Calculations on NaLaSn2O6 (space group #146) with SevenNet-l3i5 (machine-learned potential) yield a lowest optical phonon frequency at Γ (imaginary shown as negative) of 54.24 cm-1.
With r2SCAN, we obtain for Ti2WNi (space group #225) an electron-phonon coupling strength λ of 0.134 and a mean free path of electrons at 300 K of 13.29 nm.
With MACE-MPA-0+D3(BJ) (machine-learned potential), we obtain for BaZnOSe (space group #186) a volume of 23.0 Å^3/atom.
With r2SCAN, we obtain for ordered Mg0.8Zn0.2Se (space group #87) (remark: without LO-TO splitting) a maximum zone-center phonon frequency (no LO-TO splitting) of 235 cm-1.
With HISS, we obtain for HfTiSi (space group #129) (+1.6% uniaxial strain along [110]) an electronic DOS in a window of about ±0.2 eV centered on the Fermi energy of 0.527 states/eV per atom, a strain energy of 1.943 meV/atom and a tension-positive uniaxial stress of 2.797 GPa.
With MS-B86bl, we obtain for ScCu2Sn3 (space group P6/mmm) (on the lattice of ScCu2Al3) an electronic DOS in a window of about ±0.2 eV centered on the Fermi energy of 0.430 states/eV per atom.
With GLLB-SC, we obtain for K2AuBi (space group #63) a calculated E_g^dir of 2.286 eV.
With OFR2, we obtain for Sc3As2Se (space group #71) an electronic DOS in a window of about ±0.2 eV centered on the Fermi energy of 0.312 states/eV per atom.
With r2SCAN, we obtain for ordered Sr0.5Ca0.5AgNiSi2 (space group #21) a formation energy from the elements of -0.35 eV per atom.
Calculations on MgPtCu4 (space group #216) with HSEsol+SOC yield an electronic DOS in a window of about ±0.2 eV centered on the Fermi energy of 0.264 states/eV per atom.
With HSE06, we obtain for LaCuIn (space group P63/mmc) a lowest optical phonon frequency at Γ (imaginary shown as negative) of 52.63 cm-1.
With PBEsol, we obtain for chalcopyrite ZnSnP2 (space group I-42d) (+0.8% uniaxial strain along [001]) a strain energy of 0.332 meV/atom and a tension-positive uniaxial stress of 0.601 GPa.